r2SCAN gives CsPd4Te2 (cesium palladium telluride) (Cmmm) a magnetic moment of 0.00 μB/atom.